First-principles data

Crystal; Space group; Theory; Remark; Bulk modulus [GPa]
CsAgCdTe2; I-4m2, #119; PBEsol; -; 24
Ge2Si7C; Imm2, #44; AM05; -; 98
NbVCrCo; I4/mmm, #139; r2SCAN; doubtful; 173
PdAu2Cu2Zn2; C2/m; PBEsol; -; 157
Y3MnAl3Ge2; P-62m; r2SCAN; doubtful; 84
Ca3PClBr2; P4/mmm, #123; PBEsol; -; 41
In4AlSb5; I-4m2, #119; PET-OMat-S (machine-learned potential); -; 41
La4PtCu3; Pmm2, #25; MACE-MPA-0 (machine-learned potential); -; 44